Simulation summary

We ran LAK on r2SCAN geometries on an H atom (neighbours Ga at 1.59 Å (which has 3 O), Zn at 1.84 Å (4 O); nearest O at 2.49 and 2.59 Å) at an O vacancy holding one H (charge -1; as H on metal; the missing O was bonded to 2 Ga and 2 Zn; nearest metals Zn at 1.3 Å, Zn at 1.6 Å, Ga at 2.3 Å, In at 2.8 Å and Ga at 3.2 Å) in amorphous InGaZnO4 quenched at 3 K/ps (remark: such values missed their lab check, which had only other elements; a learned potential made the glass; it may ionize in a larger cell; metals trap two of the electrons, and in HSE06 such forms are almost never as stable as charge +1) and found that its ²H quadrupole coupling C_Q (eQV_zz/h) is 0.089 MHz and its quadrupole asymmetry parameter η is 0.05.